DFT results

[r2SCAN + SOC] tetragonal FeCaBN in No. 129: magnetocrystalline anisotropy coefficient = -1.42 MJ/m³, E_MCA = -0.43 meV per magnetic atom
[r2SCAN + SOC] MnCo5 in P-62m: magnetocrystalline anisotropy coefficient = -0.79 MJ/m³, E_MCA = -0.055 meV per magnetic atom
[r2SCAN + SOC] Pd2CrSe6 in C2/m: magnetocrystalline anisotropy coefficient = 0.54 MJ/m³, E_MCA = 0.65 meV per magnetic atom
[r2SCAN + SOC] tetragonal Cu₃Mn in No. 139: magnetocrystalline anisotropy coefficient = -0.61 MJ/m³, E_MCA = -0.19 meV per magnetic atom
[r2SCAN + SOC] monoclinic Cu₂PtNi in No. 12: magnetocrystalline anisotropy coefficient = 0.45 MJ/m³, E_MCA = 0.14 meV per magnetic atom
[r2SCAN + SOC] Zr3Fe2In3 in P-62m: magnetocrystalline anisotropy coefficient = -0.64 MJ/m³, E_MCA = -0.32 meV per magnetic atom
[r2SCAN + SOC] monoclinic RhCrSe₄ in No. 12: magnetocrystalline anisotropy coefficient = 0.13 MJ/m³, E_MCA = 0.097 meV per magnetic atom
[r2SCAN + SOC] tetragonal EuSrSi₂N₄ in No. 82: magnetocrystalline anisotropy coefficient = -0.36 MJ/m³, E_MCA = -0.23 meV per magnetic atom
[r2SCAN + SOC] monoclinic Pt₂Pd₃Ni₂ in No. 12: magnetocrystalline anisotropy coefficient = 2.41 MJ/m³, E_MCA = 0.74 meV per magnetic atom, magnetic anisotropy field HK = 14 T
[r2SCAN + SOC] monoclinic GeVSe₃ in No. 11: magnetocrystalline anisotropy coefficient = 0.11 MJ/m³, E_MCA = 0.072 meV per magnetic atom
[r2SCAN + SOC] hexagonal SnTiCo₂ in No. 194: magnetocrystalline anisotropy coefficient = -0.39 MJ/m³, E_MCA = -0.071 meV per magnetic atom
[r2SCAN + SOC] tetragonal Ir₂FeMn in No. 123: magnetocrystalline anisotropy coefficient = -0.94 MJ/m³, E_MCA = -0.16 meV per magnetic atom